PET-OMat-S (machine-learned potential) run on ZrPtGe in F-43m, (110) surface, 4.3 Å film finished: surface energy = 1.65 J m⁻²
PBE run on AlIn2BO6 in R32 (remark: doubtful: the cell and its end members may not have kept one structure) finished: ΔE_mix vs. R-3c InBO3 and R-3c InAlO3 = 66.68 meV/atom
LDA run on WTaO4 in Cmmm finished: density of states within about 0.2 eV of the Fermi energy = 0.443 states/eV per atom
rSCAN run on 4H-SnS2 in P63mc, sheet, 2 layers finished: CBM depth below vacuum = 5.28 eV; vs experiment: SnS2 (P-3m1): electron affinity = 4.16 eV (single crystal, 300 K, slight surface contamination, possible band bending, XPS and IPES)
MACE-MPA-0 (machine-learned potential) run on ordered Ta1.5Nb0.5VN3 in P3 finished: bulk elastic modulus = 294 GPa
PBE run on Cu2MgGeTe4 in I-4, neutral interstitial Li, vs. pure elements, 32 atoms/cell (remark: doubtful: it includes the strain energy of another functional's geometry) finished: ΔE_f = -0.68 eV
HSE06 run on Te, (0001) film, approximately 8 Å thick, with S on the outermost Te sites finished: calculated E_gap = 0.00 eV
PBE run on In2PAs in P3m1, (11-20) surface, 8.4 Å film (remark: doubtful: it includes the strain energy of another functional's geometry) finished: surface energy = 0.45 J m⁻²
r2SCAN run on MoTi3Si4 in Pmmm, Nb substitutional on Mo, (010) biaxial strain ε_∥ = -1.5% (ordered-cell indexing), 1 of 4 sublattice sites finished: energy of substitution = -0.40 eV
HSEsol run on 3R-MoSe2 in R3m, sheet, 2 layers (remark: doubtful) finished: IP = 5.47 eV
PBEsol run on half-Heusler NiTiSi, (110) surface, film thickness 7.8 Å finished: IP = 4.14 eV
PBE+D3(BJ) run on ordered MoS0.75Te1.25 in Pm finished: density of states within about 0.4 eV of the Fermi energy = 0.380 states/eV per atom
PBE run on LiAsSe2 in C2/m, Si substituting for As, 1 in 8 (remark: doubtful: it includes the strain energy of another functional's geometry) finished: energy of substitution = 0.10 eV
HSEsol run on SiO2, (001) film, ~9 Å thick finished: CBM depth below vacuum = 4.21 eV
Stillinger-Weber (force field) run on ordered CdSe0.125S0.125Te0.75 in Cm finished: shear sound speed (polycrystalline) = 1.978 km/s, Θ_D (elastic) = 207.1 K
PBE0 run on ordered Hf0.5Ti0.5GeO4 in Immm, neutral O vacancy (next to 2 Ge and 1 Ti), 36-atom simulation cell (remark: doubtful) finished: calculated maximum gap around the Fermi energy = 2.106 eV
PBE run on VMgNaO4 in Cmcm finished: mass density = 3.130 g/cm3, avg. NN distance r_NN = 1.840 Å, lattice parameter along the a axis = 5.679 Å, unit-cell parameter b = 8.878 Å, unit-cell parameter c = 6.828 Å, mean separation ⟨d⟩ between sodium and its 4 closest neighbors = 2.339 Å
PBE run on ZrSiO in P4/nmm, neutral O vacancy, 24-atom simulation cell finished: density of states within about 0.4 eV of the Fermi energy = 0.236 states/eV per atom
LAK run on SnAgLi2 in F-43m, Au substitutional on Ag, 1/8 substitution finished: density of states within about 0.4 eV of the Fermi energy = 0.245 states/eV per atom
SevenNet-l3i5+D3(BJ) (machine-learned potential) run on ordered K0.5Na0.5Ta0.5Nb0.5O3 in F-43m finished: volume per atom = 12.8 Å3/atom
PBE+D3(BJ) run on ordered MoSe1.5Te0.5 in P3m1, neutral interstitial Cu, vs. pure elements, 24 atoms/cell finished: ΔE_f = 1.53 eV
optB88-vdW run on ZnCaSrN2 in Cmcm finished: volume per atom = 17.9 Å3/atom
PBEsol run on Zn2ZrCu3 in P-3m1 finished: calculated E_gap = 0.00 eV
r2SCAN run on Cu2S, (001) film, ~8 Å thick finished: IP = 4.66 eV